Simulation summary

AuInO2 (space group P63/mmc) / r2SCAN meta-GGA / calculated E_gap 0.3 eV
HgLi2GeO4 (space group #121) / HSE06 hybrid DFT / calculated E_gap 2.6 eV
PbCs6F8 (space group #148) / PBE0 / calculated E_gap 6.8 eV
InSbS4 (space group #10) / HSEsol / calculated E_gap 1.2 eV
Ag3SiS4 (space group #121) / r2SCAN meta-GGA / calculated E_gap 0.0 eV
ordered Mg0.5Hg0.5Se0.5S0.5 (space group #156) / HSE06 hybrid DFT / calculated E_gap 1.3 eV
Zn2In2S5 (space group P63mc) / DD-r²SCANH with spin-orbit coupling / calculated E_gap 1.1 eV [experimental value: optical gap = 2.65 eV (hexagonal, 77 K, from fundamental absorption edge)]
Al2ZnGeN4 (space group #31) / r²SCANh / calculated E_gap 4.4 eV
Co2BaSi2 (space group #139) / r2SCAN meta-GGA / calculated E_gap 0.0 eV
AlCd2CuTe4 (space group #121) / HSE06 hybrid DFT / calculated E_gap 1.8 eV
GeTe2 (space group P21/c) / HSE06 hybrid DFT / calculated E_gap 1.2 eV [experimental value: GeTe2 (phase not stated): optical gap = 0.82 eV (film, annealed at 100 °C, partly crystallised, Tauc plot)]
double perovskite ReSr2LiO6 (space group #87) / G0W0 with spin-orbit coupling / calculated E_gap 3.8 eV
CdGaSbS (space group Pmn21) / r²SCAN+rVV10 / calculated E_gap 0.6 eV
In2BaSb4 (space group #62) / HSE06 hybrid DFT / calculated E_gap 0.6 eV [experimental value: band gap = 0.1 eV (approximate)]
Mo2InRbO8 (space group #164) / DD-r²SCANH with spin-orbit coupling / calculated E_gap 7.7 eV
MgTi4C3 (space group R-3m) / r2SCAN meta-GGA / calculated E_gap 0.0 eV
GaZn2O2N (space group #36) / HSE06+D3 / calculated E_gap 2.5 eV
SnBeAg2S4 (space group #82) / r2SCAN meta-GGA / calculated E_gap 1.4 eV
Mn2La2RbO7 (space group #139) / r²SCAN+U / calculated E_gap 0.0 eV
WMg6N8Se (space group #6) / HSE06 hybrid DFT / calculated E_gap 4.2 eV
arsenopyrite-type RhP2 (space group #14) / HSE06 hybrid DFT / calculated E_gap 0.8 eV [experimental value: optical gap = 1.0 eV (300 K, direct, approximate)]
MgAg2SiTe4 (space group #82) / HSE06 hybrid DFT / calculated E_gap 1.8 eV
ordered Mg0.5Hg0.5Se (space group #31) / DD-r²SCANH with spin-orbit coupling / calculated E_gap 1.6 eV
InTl2La (space group #123) / r2SCAN meta-GGA / calculated E_gap 0.0 eV